DFT results

Ba$_4$Te$_3$Se (Im-3m, no. 229)
functional: WC
directional harmonic mean hole mass ⟨1/m$_h$*⟩⁻¹: 0.268 m_0

InGa$_4$PAs$_4$ (Imm2, no. 44)
functional: PBEsol
directional harmonic mean hole mass ⟨1/m$_h$*⟩⁻¹: 0.072 m_0
polycrystalline shear modulus in the Voigt-Reuss-Hill approximation: 39.89 GPa
Young's modulus (Voigt–Reuss–Hill average): 100.3 GPa
VRH Poisson's ratio: 0.257
calculated Vickers hardness (empirical relation): 6.024 GPa

BeZnGe2N4 (Ama2)
functional: vdW-DF2
directional harmonic mean hole mass ⟨1/m$_h$*⟩⁻¹: 0.656 m_0

AgCuIn$_2$Te$_4$ (I-42m, no. 121)
functional: r2SCAN
remark: doubtful: the gap is so narrow that the bands may be inverted
directional harmonic mean hole mass ⟨1/m$_h$*⟩⁻¹: 0.093 m_0

Hf$_3$Pt$_2$Se$_{10}$ (C2/m, no. 12), two-dimensional crystal, 1 layer
functional: rVV10
directional harmonic mean hole mass ⟨1/m$_h$*⟩⁻¹: 0.406 m_0

Al$_5$PSb$_4$ (Imm2, no. 44)
functional: PBEsol
directional harmonic mean hole mass ⟨1/m$_h$*⟩⁻¹: 0.295 m_0
polycrystalline shear modulus in the Voigt-Reuss-Hill approximation: 31.20 GPa
Young's modulus (Voigt–Reuss–Hill average): 79.43 GPa
highest zone-center phonon frequency of the computed cell: 403.1 cm^-1
VRH Poisson's ratio: 0.273
calculated Vickers hardness (empirical relation): 4.711 GPa

YAgS2 (C2)
functional: PBEsol
directional harmonic mean hole mass ⟨1/m$_h$*⟩⁻¹: 0.588 m_0
polycrystalline shear modulus in the Voigt-Reuss-Hill approximation: 27.38 GPa
Young's modulus (Voigt–Reuss–Hill average): 73.33 GPa
VRH Poisson's ratio: 0.339
polycrystalline longitudinal elastic wave velocity v$_l$: 4.698 km s⁻¹

InGaSTe (R3m, no. 160), two-dimensional crystal, 2 layers
functional: optB88-vdW
directional harmonic mean hole mass ⟨1/m$_h$*⟩⁻¹: 2.260 m_0

Cs$_2$TlCl$_5$ (I4mm, no. 107)
functional: r2SCAN
directional harmonic mean hole mass ⟨1/m$_h$*⟩⁻¹: 2.322 m_0

Pb$_4$Sn$_2$S$_2$TeSe$_3$ (Amm2, no. 38)
functional: PBEsol
remark: doubtful: the gap is so narrow that the bands may be inverted
directional harmonic mean hole mass ⟨1/m$_h$*⟩⁻¹: 0.251 m_0

GeBiSbTe4 (C2/m)
functional: GLLB-SC
directional harmonic mean hole mass ⟨1/m$_h$*⟩⁻¹: 0.135 m_0

In3GaSe3S (Pmc21)
functional: vdW-DF2
directional harmonic mean hole mass ⟨1/m$_h$*⟩⁻¹: 0.202 m_0

Zr$_2$TiS$_6$ (C2/m, no. 12)
functional: r2SCAN
directional harmonic mean hole mass ⟨1/m$_h$*⟩⁻¹: 0.344 m_0

RbLiPdF6 (P312)
functional: r2SCAN+D3(BJ)-ATM
remark: doubtful
directional harmonic mean hole mass ⟨1/m$_h$*⟩⁻¹: 6.635 m_0

SrCaZnP$_2$ (Cmc2$_1$, no. 36)
functional: r2SCAN
directional harmonic mean hole mass ⟨1/m$_h$*⟩⁻¹: 0.379 m_0

P2-type sodium cobalt oxide
functional: PBEsol
remark: doubtful
directional harmonic mean hole mass ⟨1/m$_h$*⟩⁻¹: 4.421 m_0

SbH4I (P4/nmm)
functional: LAK
directional harmonic mean hole mass ⟨1/m$_h$*⟩⁻¹: 0.896 m_0

Li3PSO3 (Cm)
functional: TASK
remark: doubtful
directional harmonic mean hole mass ⟨1/m$_h$*⟩⁻¹: 2.177 m_0

Mg3La3Cu3As2P4 (Cm)
functional: HSE06
directional harmonic mean hole mass ⟨1/m$_h$*⟩⁻¹: 0.331 m_0
enthalpy of mixing ΔH$_{mix}$ from the P3m1 end members MgLaCuP$_2$ and MgLaCuAs$_2$: 2.464 meV atom⁻¹

Be$_4$SeO$_7$ (R3, no. 146)
functional: r2SCAN
remark: doubtful
directional harmonic mean hole mass ⟨1/m$_h$*⟩⁻¹: 2.325 m_0

K2MgZrSe3S (Pm)
functional: PBEsol
remark: doubtful
directional harmonic mean hole mass ⟨1/m$_h$*⟩⁻¹: 0.491 m_0

InGeTe$_3$ (P-31m, no. 162), two-dimensional crystal, 1 layer
functional: rVV10
remark: doubtful
directional harmonic mean hole mass ⟨1/m$_h$*⟩⁻¹: 0.229 m_0

Ru$_2$SbAsS$_2$ (P2$_1$, no. 4)
functional: r2SCAN
directional harmonic mean hole mass ⟨1/m$_h$*⟩⁻¹: 0.946 m_0
enthalpy of mixing ΔH$_{mix}$ from the P21 end members RuAsS and RuSbS: 7.815 meV atom⁻¹

ScSbSeTe$_2$ (C2/m, no. 12), two-dimensional crystal, 1 layer
functional: HSE06+D3
remark: doubtful
directional harmonic mean hole mass ⟨1/m$_h$*⟩⁻¹: 2.753 m_0

Bi$_2$Sb$_2$S$_2$TeSe$_3$ (Cm, no. 8)
functional: rev-vdW-DF2
remark: doubtful
directional harmonic mean hole mass ⟨1/m$_h$*⟩⁻¹: 0.758 m_0

InGaCrAlO$_6$ (R3, no. 146)
functional: OFR2
directional harmonic mean hole mass ⟨1/m$_h$*⟩⁻¹: 3.938 m_0
largest atomic spin magnetic moment: 2.794 μ_B
enthalpy of mixing ΔH$_{mix}$ from the R3 end members In$_2$CrAlO$_6$ and Ga$_2$CrAlO$_6$: 15.77 meV atom⁻¹

NaTePO5 (P-1)
functional: PBEsol
remark: doubtful
directional harmonic mean hole mass ⟨1/m$_h$*⟩⁻¹: 1.159 m_0

BaPbHf2O6 (Imm2)
functional: LDA
remark: doubtful
directional harmonic mean hole mass ⟨1/m$_h$*⟩⁻¹: 1.225 m_0

BaSrTi$_2$Sn$_4$O$_{12}$ (I4mm, no. 107)
functional: PBEsol
directional harmonic mean hole mass ⟨1/m$_h$*⟩⁻¹: 0.864 m_0

Al$_3$InO$_6$ (C2/m, no. 12)
functional: HSEsol
directional harmonic mean hole mass ⟨1/m$_h$*⟩⁻¹: 2.442 m_0

YTaN$_2$O (Pmc2$_1$, no. 26)
functional: r2SCAN+D3(BJ)
directional harmonic mean hole mass ⟨1/m$_h$*⟩⁻¹: 0.910 m_0

Pb$_4$SnSeTe$_4$ (R-3m, no. 166)
functional: SOGGA
remark: doubtful
directional harmonic mean hole mass ⟨1/m$_h$*⟩⁻¹: 0.121 m_0